compound  symmetry  method  remark  formation energy [eV/atom]
Sb₃S₂  I4/mmm  rVV10  -  0.08
RhRb₃ClF₅  Cm  vdW-DF-cx  -  -2.41
Zn₂Ir₃Sr  P6/mmm  SCAN+rVV10  doubtful: it includes the strain energy of another functional's geometry  -0.25
Al₃MgEu  I4̄m2  HSE06 hybrid DFT  -  -0.26
Hg₂CdS₂Se  C2  rev-vdW-DF2  -  -0.32
Co₃Ta  P6₃/mmc  HSE06 hybrid DFT  -  0.26
LaMg5  F-43m  optB86b-vdW  doubtful: it includes the strain energy of another functional's geometry  -0.02
TiZrNbN2  R3m  r2SCAN meta-GGA  -  -1.50